Simulation summary

crystal & space group & case & method & remark & energy of substitution [eV] \\
\hline
Rb4Pd3Ni3S8 & C2, no. 5 & Al(Ni) defect (site 3 of 3), 1-in-6 replacement & GGA-PBEsol & doubtful: it includes the strain energy of another functional's geometry & -0.45 \\
Zr2InC MAX phase & - & Zn(In) defect, 1-in-8 replacement & MACE-MPA-0 (machine-learned potential) & - & 0.60 \\
SrHfSb2 & R-3m & Ge substituting for Sb, 1 in 14 & DFT-LDA & doubtful: it includes the strain energy of another functional's geometry & 0.63 \\
SnSi4C3Ge2 & Cm, no. 8 & B(Si) defect (site 4 of 4), 1-in-12 replacement & GGA-PBEsol & - & -0.86 \\
In3NAs2 & P3m1, no. 156 & S(N) defect, 1-in-4 replacement & revTPSS & doubtful: it includes the strain energy of another functional's geometry & -2.73 \\
Ga2NP & P3m1, no. 156 & O(N) defect (site 1 of 2), 1-in-8 replacement & MACE-MPA-0 (machine-learned potential) & - & -2.26 \\
AlB2-type NbB2 & - & Zr(Nb) defect, 1-in-8 replacement & GGA-PBEsol & - & -0.87 \\
In3GaSe2S2 & R3m, no. 160 & Cl(Se) defect (next to 3 In), 1-in-8 replacement & DFT-LDA & doubtful: it includes the strain energy of another functional's geometry & -0.09 \\
inverse perovskite LiBaF3 & - & Co(Li) defect, 1-in-8 replacement & revPBE & doubtful: it includes the strain energy of another functional's geometry & 5.55 \\
SnGeSTe & R3m, no. 160 & Se(Te) defect, 1-in-7 replacement & PET-OMat-S (machine-learned potential) & - & -0.28 \\
LiAuTe & Fddd, no. 70 & Mg(Au) defect, 1-in-8 replacement & r²SCAN & - & -0.80 \\
Cd4S3Se & R-3m, no. 166 & Br(S) defect (site 2 of 2), 1-in-12 replacement & GGA-PBEsol & - & -0.31 \\